We ran hybrid DFT (HSE06) on Ir$_7$Rh$_2$Y$_3$ (R$\bar{3}$m) and found that its calculated electronic band gap is 0.00 eV.